Simulation summary

With DFT (PBEsol), we obtain for Mn₂Co₂Ni₃ (space group Cmmm) (remark: not the ground state) a cell volume per atom of 11 A^3/atom.